Within rev-vdW-DF2, the reaction N2* → 2 N* on Si-terminated tetragonal WSi2(112) precovered with 14.5 Si per nm² (1.24 nm² cell) (remark: the barrier may be far too high, as the path may not begin at the reactant's lowest pose; the search may have missed a lower arrangement of the layer) is found to have a length of the breaking N-N bond at the TS of 1.92 Å, an abs(ν_imag) at the TS, rigid slab of 352 cm-1, a net charge on the adsorbate at the saddle point (Bader partitioning) of -3.15 e and an E_ZPE(TS) − E_ZPE(IS) of 0.00 eV.
Within rev-vdW-DF2, the formation of 2 NH2* from N2H4* on Mo(110) at a precoverage of 1.1 C6H6 nm⁻² (1.75 nm² cell) is found to have a length of the breaking N-N bond at the TS of 1.76 Å, an abs(ν_imag) at the TS, rigid slab of 569 cm-1, a net charge on the adsorbate at the saddle point (Bader partitioning) of -0.23 e and an E_ZPE(TS) − E_ZPE(IS) of -0.10 eV.